1. CuZn₉O₁₀ in Cm, No. 8: r2SCAN+U+rVV10 heat of formation -1.57 eV/atom
2. ordered Zr₀.₇₅Ti₀.₂₅B₂ in Pmmm, No. 47: r2SCAN heat of formation -1.05 eV/atom
3. Tc₂OBr₂Cl₄ in C2/m, No. 12: r2SCAN+rVV10 heat of formation -0.94 eV/atom
4. Fe₂GaGe in P4/mmm, No. 123: r2SCAN heat of formation 0.11 eV/atom
5. SrZr₂VN₅ in P2₁/c, No. 14: r2SCAN+rVV10 heat of formation -1.63 eV/atom
6. WFe₂Co₉Ga₄ in P4/mmm, No. 123: r2SCAN heat of formation -0.13 eV/atom
7. LiAl₂SbO₆ in Pmn2₁, No. 31, NSP calculation: r2SCAN+rVV10 heat of formation -2.59 eV/atom
8. ordered W₀.₈₇₅Mo₀.₁₂₅ in R-3m, No. 166: r2SCAN heat of formation 0.00 eV/atom
9. MgCd3S4 in I-42m: r2SCAN heat of formation -1.02 eV/atom
10. MnInGaAlO₆ in Pna2₁, No. 33: r2SCAN heat of formation -2.29 eV/atom
11. KAg3Se2 in C2/m: r2SCAN+rVV10 heat of formation -0.50 eV/atom
12. Bi₂SiTe₅ in R-3m, No. 166: r2SCAN+rVV10 heat of formation -0.07 eV/atom
13. BiGa₃O₆ in C2/c, No. 15: r2SCAN heat of formation -1.86 eV/atom
14. Ca₄Ga₅As in Pm, No. 6: r2SCAN heat of formation -0.77 eV/atom
15. Cs₂Au₂Sn in P4₂/mmc, No. 131: r2SCAN heat of formation -0.26 eV/atom
16. PrY₃H₆ in R-3m, No. 166: r2SCANh heat of formation -0.69 eV/atom
17. Ge₂S₄F in C222₁, No. 20: r2SCAN+rVV10 heat of formation -0.73 eV/atom
18. SrMn₂PtTe₆ in C2/m, No. 12: r2SCAN heat of formation -0.57 eV/atom
19. WAl2As4 in P1: r2SCAN+rVV10 heat of formation -0.28 eV/atom
20. Sr₄NiO₅ in R-3m, No. 166: r2SCAN+U heat of formation -2.58 eV/atom
21. Cu₂HfRuS₅ in P6₃/mmc, No. 194: r2SCAN+rVV10 heat of formation -0.67 eV/atom
22. Ga₃P₄ in Pmn2₁, No. 31: r2SCAN+rVV10 heat of formation -0.39 eV/atom
23. Cu₅CoSc₆O₁₃ in P3m1, No. 156: r2SCAN+U heat of formation -2.63 eV/atom
24. Ti6IrCu in P4mm: r2SCAN heat of formation -0.29 eV/atom